Ba4Ti3GeO12 (space group R3m) by r2SCAN meta-GGA → hydrostatic piezoelectric coefficient d_h 33.7 pC/N, minimum principal converse piezoelectric coefficient d with the field along the polar axis 8.1 pC/N, maximum shear piezoelectric coefficient 234.9 pC/N, k²_max (thickness-shear mode) 64.2 %
KLaSiS4 (space group P2_1) by r2SCAN meta-GGA → hydrostatic piezoelectric coefficient d_h 13.8 pC/N, minimum principal converse piezoelectric coefficient d with the field along the polar axis -6.5 pC/N, maximum shear piezoelectric coefficient 21.2 pC/N, k²_max (thickness-shear mode) 4.4 %
TiPN3 (space group Cc) by r2SCAN meta-GGA → hydrostatic piezoelectric coefficient d_h 4.7 pC/N, maximum shear piezoelectric coefficient 9.0 pC/N, k²_max (thickness-shear mode) 3.0 %
Dy3WO6(BO3) (space group P6_3) by r2SCAN meta-GGA → hydrostatic piezoelectric coefficient d_h 2.3 pC/N, minimum principal converse piezoelectric coefficient d with the field along the polar axis 0.5 pC/N, maximum shear piezoelectric coefficient 10.8 pC/N, k²_max (thickness-shear mode) 5.3 %